CaF2(111), reaction Ca(NMe2)* + F* + Ga(NMe2)3(g) → Ca(NMe2)2* + GaF(NMe2)2(g) at a top Ca atom (originally bonded to 7 F), 1.52 nm² cell by rev-vdW-DF2//r2SCAN+rVV10 (remark: not checked against measurements; a state may be metastable) => ligand uptake energy (negative = exothermic) 1.48 eV